{"compound": "VAu₃", "space_group": "P6₃/mmc", "method": "MACE-MPA-0 (machine-learned potential)", "remark": "not the ground state", "VRH shear modulus G [GPa]": 35.22, "E_VRH [GPa]": 97.02, "elastic stiffness constant C11 [GPa]": 174.3, "elastic stiffness constant C12 [GPa]": 114.9, "elastic stiffness constant C13 [GPa]": 99.96, "elastic stiffness constant C33 [GPa]": 209.4}
{"compound": "RbBeP", "space_group": "P63/mmc", "method": "PBEsol+D3", "VRH shear modulus G [GPa]": 33.93, "E_VRH [GPa]": 81.57, "elastic stiffness constant C11 [GPa]": 126.1, "elastic stiffness constant C12 [GPa]": 30.50, "elastic stiffness constant C13 [GPa]": 6.36}
{"compound": "Hg₃STe₂", "space_group": "Imm2", "method": "PET-OMAD-S (machine-learned potential)", "VRH shear modulus G [GPa]": 12.87, "E_VRH [GPa]": 35.24, "Poisson's ratio from the Hill-averaged bulk and shear moduli": 0.368, "speed of sound (longitudinal, polycrystalline) [km/s]": 2.803, "vt (polycrystal) [km/s]": 1.279, "ΘD (elastic) [K]": 136.2}
{"compound": "Sc₄S₂TeSeCl₄", "space_group": "Cm", "method": "PET-OMat-S+D3(BJ) (machine-learned potential)", "VRH shear modulus G [GPa]": 15.36, "E_VRH [GPa]": 38.54, "Poisson's ratio from the Hill-averaged bulk and shear moduli": 0.254}
{"compound": "BaIn₄GeSi₂", "space_group": "P4/mmm", "method": "SevenNet-0 (machine-learned potential)", "VRH shear modulus G [GPa]": 5.64, "E_VRH [GPa]": 16.14, "elastic stiffness constant C11 [GPa]": 48.78, "elastic stiffness constant C12 [GPa]": 31.69, "elastic stiffness constant C13 [GPa]": 35.99, "elastic stiffness constant C33 [GPa]": 50.41}
{"compound": "Ca₂Ni₃CuSnSi", "space_group": "P3m1", "method": "MACE-MPA-0 (machine-learned potential)", "VRH shear modulus G [GPa]": 33.43, "E_VRH [GPa]": 85.38, "elastic stiffness constant C11 [GPa]": 158.3, "elastic stiffness constant C12 [GPa]": 66.17, "elastic stiffness constant C13 [GPa]": 25.34, "elastic stiffness constant C33 [GPa]": 77.12}
{"compound": "Co₂Ni₃Cu₂Al₇", "space_group": "Amm2", "method": "MACE-MPA-0 (machine-learned potential)", "VRH shear modulus G [GPa]": 67.32, "E_VRH [GPa]": 177.8, "Poisson's ratio from the Hill-averaged bulk and shear moduli": 0.321, "speed of sound (longitudinal, polycrystalline) [km/s]": 6.541, "vt (polycrystal) [km/s]": 3.360, "ΘD (elastic) [K]": 487.6}
{"compound": "Sc₃ZrNi₂", "space_group": "P4/mmm", "method": "MACE-MPA-0 (machine-learned potential)", "VRH shear modulus G [GPa]": 38.66, "E_VRH [GPa]": 100.1, "elastic stiffness constant C11 [GPa]": 147.9, "elastic stiffness constant C12 [GPa]": 44.32, "elastic stiffness constant C13 [GPa]": 59.17, "elastic stiffness constant C33 [GPa]": 113.0}
{"compound": "Ag₅SnSb", "space_group": "P4/mmm", "method": "SevenNet-0 (machine-learned potential)", "remark": "doubtful: it relaxed to a cell whose proportions differ from the given one's by over 8%", "VRH shear modulus G [GPa]": 13.58, "E_VRH [GPa]": 38.21, "elastic stiffness constant C11 [GPa]": 80.69, "elastic stiffness constant C12 [GPa]": 54.97, "elastic stiffness constant C13 [GPa]": 64.59, "elastic stiffness constant C33 [GPa]": 96.40}
{"compound": "Sr2OsZnO6", "space_group": "C2/m", "method": "CHGNet 0.3.0 (machine-learned potential)", "VRH shear modulus G [GPa]": 35.57, "E_VRH [GPa]": 97.68, "Poisson's ratio from the Hill-averaged bulk and shear moduli": 0.373, "speed of sound (longitudinal, polycrystalline) [km/s]": 5.074, "vt (polycrystal) [km/s]": 2.283, "ΘD (elastic) [K]": 327.6}
{"compound": "ScNb₂O₆", "space_group": "P2₁/c", "method": "MACE-MPA-0 (machine-learned potential)", "VRH shear modulus G [GPa]": 69.19, "E_VRH [GPa]": 180.3, "Poisson's ratio from the Hill-averaged bulk and shear moduli": 0.303, "speed of sound (longitudinal, polycrystalline) [km/s]": 7.097, "vt (polycrystal) [km/s]": 3.771, "ΘD (elastic) [K]": 542.1}
{"compound": "PtAg3Cu4", "space_group": "Pmm2", "method": "EAM (force field)", "VRH shear modulus G [GPa]": 35.22, "E_VRH [GPa]": 96.40, "Poisson's ratio from the Hill-averaged bulk and shear moduli": 0.369, "speed of sound (longitudinal, polycrystalline) [km/s]": 3.890, "vt (polycrystal) [km/s]": 1.774, "ΘD (elastic) [K]": 245.1}
{"compound": "WTi₅ZrN₇", "space_group": "R3m", "method": "SevenNet-l3i5 (machine-learned potential)", "VRH shear modulus G [GPa]": 84.86, "E_VRH [GPa]": 230.3, "elastic stiffness constant C11 [GPa]": 371.3, "elastic stiffness constant C12 [GPa]": 179.3, "elastic stiffness constant C13 [GPa]": 230.4, "elastic stiffness constant C33 [GPa]": 403.4}
{"compound": "Mg₅Co₆Al", "space_group": "Immm", "method": "MACE-MPA-0 (machine-learned potential)", "VRH shear modulus G [GPa]": 37.18, "E_VRH [GPa]": 97.68, "Poisson's ratio from the Hill-averaged bulk and shear moduli": 0.314, "speed of sound (longitudinal, polycrystalline) [km/s]": 5.210, "vt (polycrystal) [km/s]": 2.715, "ΘD (elastic) [K]": 377.3}
{"compound": "Ni₂Co₅Cu", "space_group": "Cmmm", "method": "PBEsol", "VRH shear modulus G [GPa]": 110.4, "E_VRH [GPa]": 285.4, "Poisson's ratio from the Hill-averaged bulk and shear moduli": 0.292, "speed of sound (longitudinal, polycrystalline) [km/s]": 6.330, "vt (polycrystal) [km/s]": 3.429, "ΘD (elastic) [K]": 520.1}
{"compound": "Li₂CaMgBr₆", "space_group": "R3", "method": "PBEsol", "VRH shear modulus G [GPa]": 13.16, "E_VRH [GPa]": 34.09, "elastic stiffness constant C11 [GPa]": 43.67, "elastic stiffness constant C12 [GPa]": 18.80, "elastic stiffness constant C13 [GPa]": 19.45}
{"compound": "plutonium monosilicide (PuSi)", "space_group": "Pnma", "method": "r2SCAN", "remark": "doubtful", "VRH shear modulus G [GPa]": 54.85, "E_VRH [GPa]": 133.4, "Poisson's ratio from the Hill-averaged bulk and shear moduli": 0.216, "speed of sound (longitudinal, polycrystalline) [km/s]": 3.875, "vt (polycrystal) [km/s]": 2.333, "ΘD (elastic) [K]": 272.4}
{"compound": "Mn₆PdPt₃Ni₄", "space_group": "P1", "method": "PET-OMat-S (machine-learned potential)", "remark": "not the ground state", "VRH shear modulus G [GPa]": 56.44, "E_VRH [GPa]": 147.9, "Poisson's ratio from the Hill-averaged bulk and shear moduli": 0.310, "speed of sound (longitudinal, polycrystalline) [km/s]": 4.336, "vt (polycrystal) [km/s]": 2.274, "ΘD (elastic) [K]": 316.8}
{"compound": "Ta₈Ni₃Pt", "space_group": "Ibam", "method": "PET-OMat-S (machine-learned potential)", "VRH shear modulus G [GPa]": 79.45, "E_VRH [GPa]": 211.9, "maximum phonon frequency at Γ (simulation cell) [1/cm]": 328.0, "configurational energy (P422 ordering taken as zero) [meV per atom]": -2.277, "Poisson's ratio from the Hill-averaged bulk and shear moduli": 0.334, "speed of sound (longitudinal, polycrystalline) [km/s]": 4.522}
{"compound": "NbVPd6", "space_group": "P-6m2", "method": "MACE-MPA-0 (machine-learned potential)", "VRH shear modulus G [GPa]": 67.51, "E_VRH [GPa]": 179.6, "elastic stiffness constant C11 [GPa]": 305.8, "elastic stiffness constant C12 [GPa]": 136.7, "elastic stiffness constant C13 [GPa]": 106.5, "elastic stiffness constant C33 [GPa]": 282.7}
{"compound": "InAg₂SnBi", "space_group": "C2/m", "method": "MACE-MPA-0 (machine-learned potential)", "VRH shear modulus G [GPa]": 8.40, "E_VRH [GPa]": 23.64, "Poisson's ratio from the Hill-averaged bulk and shear moduli": 0.407, "speed of sound (longitudinal, polycrystalline) [km/s]": 2.540, "vt (polycrystal) [km/s]": 1.006, "ΘD (elastic) [K]": 114.1}
{"compound": "Si₃Sb₄", "space_group": "P4̄3m", "method": "PET-OMat-S (machine-learned potential)", "VRH shear modulus G [GPa]": 23.81, "E_VRH [GPa]": 60.39, "elastic stiffness constant C11 [GPa]": 66.30, "elastic stiffness constant C12 [GPa]": 32.06, "elastic stiffness constant C44 [GPa]": 29.69, "Poisson's ratio from the Hill-averaged bulk and shear moduli": 0.269}
{"compound": "Ti2SiCrC4", "space_group": "P3m1", "method": "MACE-MPA-0 (machine-learned potential)", "VRH shear modulus G [GPa]": 52.07, "E_VRH [GPa]": 138.7, "elastic stiffness constant C11 [GPa]": 240.2, "elastic stiffness constant C12 [GPa]": 127.8, "elastic stiffness constant C13 [GPa]": 97.47, "elastic stiffness constant C33 [GPa]": 154.6}
{"compound": "Ba₂Cu₂Cd₂Te₅", "space_group": "P1", "system": "ordered P1 structure with 59% unlike-atom pairs", "method": "SevenNet-l3i5 (machine-learned potential)", "VRH shear modulus G [GPa]": 10.76, "E_VRH [GPa]": 28.81, "maximum phonon frequency at Γ (simulation cell) [1/cm]": 153.8, "configurational energy (C2/m ordering taken as zero) [meV per atom]": 14.88, "Poisson's ratio from the Hill-averaged bulk and shear moduli": 0.339, "speed of sound (longitudinal, polycrystalline) [km/s]": 2.745}